DFT results

Eu2AlVO6 in No. 225 was studied in r2SCAN, where its formation energy from the elements equals -3.20 eV atom⁻¹.
Within DD-r²SCANH with spin-orbit coupling, K2PtS2 in No. 71 is found to have a difference between the lowest direct and fundamental band gaps (E_dir − Eg) in DD-r2SCANH of 0.60 eV.